First-principles data

According to r²SCAN+rVV10, a shorted capacitor of polar (Pca21) Hf0.5Zr0.5O2 (001) between C-ended TaC(111) electrodes (8 cation planes thick, ordered alloy, rock-salt TaC strained to fit the film, single domain, polarization counted from cubic fluorite) (remark: not checked against measurements; an electrode reconstructed; an interface reacted) has an out-of-plane electric field in the film (negative when opposite to the polarization) of 3.1 MV/cm.
At the HSE06 on r²SCAN geometries level, decohesion between adjacent (111) planes in TiO2 (space group P4_2/mnm) (rutile structure, stepped cleavage, 5.46 Å × 10.69 Å surface cell with γ = 102°) (remark: not checked against measurements; may depend on the slab's thickness; the clean faces are a reconstruction, which may need heat to form) shows a Griffith work of fracture after relaxation (both fracture surfaces together, lowest-energy structure identified by r2SCAN) of 2.13 J m-2.
At the DD-r²SCAN level, the Re_In defect in bixbyite In2O3 (In site, CN = 6 (O), d_avg = 2.19 Å, M = 0 μB (q = +4), 1 μB (q = +3)) (remark: the host also self-traps holes; such barriers missed their lab check, and real ones can be far lower) shows a height of the crossing point above the initial-state minimum in the configuration coordinate diagram, hole capture at q = +3 of 0.01 eV and a Marcus barrier for valence-band hole capture by the +3 charge state of 0.01 eV.
According to ωB97M-V/SMD//B3LYP-D4 with 12 explicit outer waters, the aqueous equilibrium [Co(C10H12N2O8)(H2O)]²⁻ ⇌ [Co(C10H12N2O8)(OH)]³⁻ + H⁺ (ligand, in any protonation state: ethylenediaminetetraacetate) (remark: this method missed its lab check; the method's mean absolute error on like measurements is 1.6 log units) has a −log₁₀ K_a (T = 25 °C) of 14.5 and a standard free energy of reaction (ΔG°_r, 25 °C) of 83.0 kJ mol⁻¹.
At the r²SCAN+rVV10 with HSE06 band edges level, the I_Se defect in 2H-MoSe2 (space group P6_3/mmc) (at the chemical-potential limit giving the lowest formation energy, Δμ(I) = -1.06 eV, Δμ(Se) = -1.13 eV (elemental references)) (remark: not checked against measurements) shows a formation energy at the VBM for charge state +1 of 0.92 eV, a formation energy at the VBM for charge state -1 of 3.28 eV and a formation energy for E_F in the middle of the band gap of 1.62 eV.
At the HSE level, interstitial hydrogen near the interface of SiO2 with Si0.75Ge0.25(001) pseudomorphically strained to Si (0.6 Å into the amorphous SiO2 from interface 1, bonded to 1 Si at charge +1, bonded to 1 Si at charge -1, Fermi level at the VBM of Si0.75Ge0.25, against H2 molecules) (remark: one site in one model; includes a wider rearrangement of the stack; not checked against measurements) shows a ΔH_f (q = +1) of -0.32 eV.
According to rev-vdW-DF2, an ordered monolayer of the amine C10H6F17N (R-NH2 → RNH2*, R = 1H,1H,2H,2H-perfluorodecyl) on (001) face of bare monoclinic ZrO2 (surface density 2.48 molecules per nm², 2 in each cell) (remark: not checked against measurements; the surface may rebuild to a lower form; includes a rearrangement of the surface) has a grafting energy per molecule from the vapour onto the ungrafted surface (favourable when negative) of -2.10 eV and an energy change per unit area on reaction of the gas with the uncoated surface (negative if energy is released) of -5.2 eV/nm².
At the harmonic transition-state theory on RPBE//rev-vdW-DF2 level, the reaction MoOCl4* + H* → MoOCl3* + HCl* on Mo(321) precovered with 10.8 H per nm² (1.11 nm² cell) (remark: it may split as it lands; close to its periodic image, so may depend on the cell's size; the path's real top is probably higher; only an estimate, as no saddle converged; may be too fast, as any rise to the separated fragments isn't counted; further bonds break past the saddle) shows a log₁₀(k_1/s⁻¹), forward step, per site with θ = 1 for each adsorbed reactant, T = 200 °C of 4.7, a log₁₀(k_1/s⁻¹), forward step, per site with θ = 1 for each adsorbed reactant, T = 300 °C of 6.4 and a log₁₀(k_1/s⁻¹), forward step, per site with θ = 1 for each adsorbed reactant, T = 400 °C of 7.6.
According to r²SCAN, dissolved W in TaN (space group P-62m) (rich limits set by the pure elements or spontaneous vacancies, ignoring other compounds) (remark: not checked against measurements; may not be converged with the cell's size; this route is in doubt) has an equilibrium interstitial diffusion activation energy Q in the Ta-rich limit, measured from its lowest-energy site of 10.69 eV and an equilibrium interstitial diffusion activation energy Q in the N-rich limit, measured from its lowest-energy site of 13.39 eV.
According to r²SCAN, BAs (space group F-43m) (sheared along [11-2] on (111) with all other stress components relaxed to a constant 2 GPa hydrostatic tension, stress and strain in excess of their hydrostatic values) has a lowest phonon frequency on a small supercell's q-grid at shear strain γ = 35% (zone-center acoustic modes omitted, negative for an unstable mode) of 3.92 THz.
According to PBEsol ΔSCF on r²SCAN geometries, O_C–Si_C in 4H-SiC (4H polytype, charge 0, on the C site with 4 Si at 1.89 Å, atom: Si with 4 Si at 2.17 to 2.21 Å, part of the defect) (remark: such values missed their lab check; the frozen core may make Si's shifts 10 to 20% too large) has a ΔE_B(Si 2p) relative to the perfect-crystal Si site average of -2.58 eV.
At the HSE level, the N_S defect in zinc-blende ZnS (space group F-43m) (total magnetic moment 1 μB for q = 0 and 0 μB for q = -1) shows a (0/1−) CTL above the VBM of 0.26 eV and a (0/1−) CTL below the CBM of 3.12 eV.
According to HSE, Mg_Hf–Ti_Hf in polar orthorhombic HfO2 (space group Pca2_1) (charge -1, spin 1/2, about C1 symmetry, nucleus: Ti with 7 O at 1.78 to 2.52 Å, part of the defect, 3.53 Å from the atom with the most spin) (remark: transition-metal guests' couplings missed their lab check; this charge is never the stable one; the electron may be partly the host's own) has a ⁴⁷Ti isotropic hyperfine coupling constant of 0.04 MHz and a dipolar hyperfine constant T for ⁴⁷Ti (A∥ = a_iso + 2T) of -0.08 MHz.
At the HSE level, Pt on Ge's site in diamond-cubic Ge (space group Fd-3m) (at the measured lattice, charge -1, spin 1/2, about Cs symmetry, nucleus: Pt with 4 Ge at 2.37 to 2.39 Å, part of the defect and with the most spin) (remark: transition-metal guests' couplings missed their lab check; sensitive to the k-mesh; rough, as it's sensitive to the k-mesh; the orbital term is left out, and may be large) shows an anisotropic ¹⁹⁵Pt hyperfine coupling constant b (A∥ = a + 2b) of 218 MHz.
At the r²SCAN + one-dimensional multiphonon theory with HSE06 coupling level, C_O–V_O in beta-Ga2O3 (space group C2/m) (4-fold Ga-coordinated O site (mean distance 2.01 Å) and 3-fold Ga-coordinated O site (mean distance 1.87 Å), total magnetic moment 1 μB for q = -1 and 0 μB for q = -2, metastable configuration for q = -1) (remark: one charge is never the lowest (negative U); the carrier changes its orbital on the way; such values missed their lab check badly, and real capture can be far faster) shows a direct nonradiative multiphonon electron capture cross section at room temperature, initial charge state -1 of 1.4e-18 cm².
At the rev-vdW-DF2 level, the band of the antisymmetric Hf-O stretch of OH bonded to Hf (the lower in wavenumber of 2 such; one mode per cell) at the reacting site before the step O-H* + O-Hf(OH)3* → (O)2Hf(OH)2* + H2O (earlier: HfCl4 binds at O-H and loses Cl as HCl, then H2O replaces the grafted group's Cl with OH, releasing HCl (three times)) on hydroxylated α-Al2O3(0001) (15.3 bridging OH/nm²) (slab model with a cell area of 1.4 nm²) shows a mean length of the bonds involved in the stretch of 2.034 Å.